Computed values

the aqueous half-reaction [SbOCl2(OH)3]²⁻ + 2 H⁺ + 2 e⁻ ⇌ [SbCl2(OH)3]²⁻ + H2O was studied in DLPNO-CCSD(T)/CBS//B3LYP-D4 plus ωB97M-V/SMD solvation with no outer waters (remark: the same calculation in ωB97M-V/SMD missed its lab check; the method's mean absolute error on like measurements is 0.29 V), where its E° vs SHE equals 0.90 V.